Computed values

## reaction (Cp)* → CHCHCHCHCH* on Rh(111) precovered with 9.9 O per nm², 1.01 nm² cell
rev-vdW-DF2 results
remark: the layer rearranges into a higher form than its reference, and a lower one may exist; the search may have missed a lower arrangement of the layer
length of the breaking C-C bond at the TS: 1.96 Å
imaginary frequency of the transition state (magnitude, rigid slab): 510 1/cm
q<sub>ads</sub>(TS), net Bader charge: 0.00 e
ZPVE correction to the forward barrier height: -0.10 eV